First-principles data

PBEsol gives Ag₄S₅O (C2) (remark: doubtful: the cell and its end members may not have kept one structure) an alloy formation enthalpy from the Fdd2 parent compounds Ag₂O₃ and Ag₂S₃ of 18.84 meV/atom.

r²SCAN gives Ag₄S₃O₃ (P1) (remark: doubtful: the cell and its end members may not have kept one structure) an alloy formation enthalpy from the Fdd2 parent compounds Ag₂O₃ and Ag₂S₃ of 46.59 meV/atom.